Simulation summary

reaction Ru(cymene)(chd)* → Ru(cymene)* + chd* on Ru(0001) precovered with 5.7 NH per nm², 1.59 nm² cell, chd: 1,3-cyclohexadiene, cymene: p-cymene / optB88-vdW//rev-vdW-DF2 (remark: the same calculation in rev-vdW-DF2 missed its lab check on clean surfaces' barriers; the barrier may be too high, as the path starts above the reactants' lowest state) / E$_{TS}$ − E$_{IS}$, with the adsorbed reactant as initial state 2.59 eV / apparent activation barrier, referenced to the gas-phase reactant 1.20 eV
acetylacetonate release Ir(CH$_{2}$CH)(C$_{2}$H$_{4}$)(acac)* → Ir(CH$_{2}$CH)(C$_{2}$H$_{4}$)* + acac* on iridium (100), acac: acetylacetonate / optB88-vdW//rev-vdW-DF2 (remark: the same calculation in rev-vdW-DF2 missed its lab check; the saddle has no imaginary mode on a rigid slab; the barrier may be too low, as DFT didn't follow the whole path) / E$_{TS}$ − E$_{IS}$, with the adsorbed reactant as initial state 0.67 eV
Mo(CH$_{2}$CHCHCH$_{2}$)$_{3}$* dissociation to Mo(CH$_{2}$CHCHCH$_{2}$)$_{2}$(CH$_{2}$CHCCH$_{2}$)* + H* on NH/Mo(110) with 9.1 NH species/nm², supercell area of 1.75 nm² / RPBE//rev-vdW-DF2 (remark: an adsorbed state may be short-lived; the layer has a lower arrangement that the search missed; the reactant is unbound in this method, so this means little) / E$_{TS}$ − E$_{IS}$, with the adsorbed reactant as initial state 0.80 eV